DFT results

Sr3HfTi2O9 (P-3m1)
functional: r²SCAN
ω_LO,max: 823 cm-1

Mg14ZnCoO16 (Pmmm)
functional: r2SCAN+U and HSE06
ω_LO,max: 708 cm-1

La3SbO3 (C2/m)
functional: r²SCAN
ω_LO,max: 520 cm-1

Ba2PrRuO6 (C2/m)
functional: r2SCAN and HSE06
ω_LO,max: 709 cm-1

BaZnSnF6 (P3)
functional: r²SCAN
ω_LO,max: 471 cm-1

La2CrO2Se2 (P-1)
functional: r2SCAN and HSE06
ω_LO,max: 542 cm-1

In3CrF6 (R-3)
functional: r2SCAN+U and HSE06
ω_LO,max: 523 cm-1

LiTbP4O12 (C2/c)
functional: r²SCAN
ω_LO,max: 1338 cm-1